r2SCAN+rVV10 predicts that K4ScPa3Te8 (R-3m) has a field gradient Vzz (Sc) of -0.56 ×10²¹ V/m², a field gradient's asymmetry (Sc) of 0.00, a quadrupole coupling size (Sc) of 2.99 MHz and a highest NQR line (Sc) of 0.642 MHz. r2SCAN predicts that CaPdPtIn2 (P4/nmm) has a quadrupole coupling size (Pd) of 73.8 MHz and a highest NQR line (Pd) of 22.1 MHz. r2SCAN gives SrCa2Rh3O8 (R3m) a mean Bader charge (Sr) of 1.59 e, a mean Bader charge (Ca) of 1.56 e, a mean Bader charge (Rh) of 1.40 e and a mean Bader charge (O) of -1.11 e. r2SCAN+rVV10 gives FrGdZnSe3 (Cmcm) a mean electron mass of 1.60 m_e.